Calculated properties

Q: What does vdW-DF3-opt1 give for GeNi₂S₄ (Fd3̄m) (ε_biax = +3% in the (001) plane)?
A: The D(E) averaged from about 0.4 eV below to about 0.4 eV above EF is 0.663 states/eV per atom and the half-trace of the in-plane stress tensor (compression negative) is 1.691 GPa.

Q: What does BEEF-vdW give for AlSiTa (P2₁/m) (ε_biax = -0.75% in the (010) plane)?
A: The D(E) averaged from about 0.4 eV below to about 0.4 eV above EF is 0.365 states/eV per atom.

Q: What does HSE give for CoFeZn₂Zr₈ (I4/mmm)?
A: The D(E) averaged from about 0.4 eV below to about 0.4 eV above EF is 0.606 states/eV per atom, the near-EF spin polarization is -14.92 % and the highest spin magnetic moment among all atomic sites is 2.172 Bohr magnetons.

Q: What does LDA (VWN) give for GaHf₄S₈ (F4̄3m)?
A: The D(E) averaged from about 0.4 eV below to about 0.4 eV above EF is 0.402 states/eV per atom.

Task: estimate the LAK result for Cu₂FeNi₉ (P4/mmm).
Answer: D(E) averaged from about 0.4 eV below to about 0.4 eV above EF 0.799 states/eV per atom, near-EF spin polarization -65.99 % and highest spin magnetic moment among all atomic sites 3.187 Bohr magnetons

Task: estimate the r²SCAN result for SSc₄Zr (C2/c) (under 0.5 GPa pressure).
Answer: D(E) averaged from about 0.4 eV below to about 0.4 eV above EF 0.953 states/eV per atom

Task: estimate the vdW-DF3-opt2 result for Mo₈Nb₂Ta (C2/m) (ε_biax = +2% in the (001) plane).
Answer: D(E) averaged from about 0.4 eV below to about 0.4 eV above EF 0.557 states/eV per atom

Q: What does vdW-DF give for CoPd₃Pt₁₂ (P4/mmm)?
A: The D(E) averaged from about 0.4 eV below to about 0.4 eV above EF is 1.418 states/eV per atom, the near-EF spin polarization is -12.70 % and the highest spin magnetic moment among all atomic sites is 2.037 Bohr magnetons.

Task: estimate the r²SCAN+rVV10 result for Bi₄InSe₇ (P3̄m1) (ε_biax = +1% in the (0001) plane) (remark: doubtful: the average over energy may be far from the value at the Fermi level itself, and can even change the other way).
Answer: D(E) averaged from about 0.4 eV below to about 0.4 eV above EF 0.242 states/eV per atom

Q: What does rVV10 give for AsS₅Sc₃Y₃ (Cm)?
A: The D(E) averaged from about 0.4 eV below to about 0.4 eV above EF is 0.481 states/eV per atom.

Q: What does GGA-PBEsol give for Ag₄Pt₄ScY₃ (Cm)?
A: The D(E) averaged from about 0.4 eV below to about 0.4 eV above EF is 0.487 states/eV per atom.

Q: What does HSE give for CaLa₃Pd₂Si₂ (P1)?
A: The D(E) averaged from about 0.4 eV below to about 0.4 eV above EF is 0.510 states/eV per atom.